Calculated properties

Task: estimate the r2SCAN result for Ti2VGeSi5 in C2, monoclinic.
Answer: resistivity at 300 K 14.8 μΩ cm

Task: estimate the PBEsol result for LaRu2RhB2 in Cmmm, orthorhombic (keeping the YRu2RhB2 lattice).
Answer: resistivity at 300 K 24.5 μΩ cm

Q: What does PBEsol give for AgInGa in Ima2?
A: The resistivity at 300 K is 16.3 μΩ cm.

Q: What does PBEsol give for NiCuAl2 in P3m1, trigonal?
A: The resistivity at 300 K is 7.9 μΩ cm.